DFT results

Task: estimate the HSE06 result for an N dangling bond (backed by two Ga and one Al) with Se in place of the N near the interface of SiO2 on the polar faces of Al0.25Ga0.75N (1.1 Å into the Al0.25Ga0.75N from interface 2, the N face, (000-1), of Al0.25Ga0.75N against SiO2) (remark: one site in one model; this method missed its lab check).
Answer: E(+1/0) − E_V, with E_V of Al0.25Ga0.75N 0.22 eV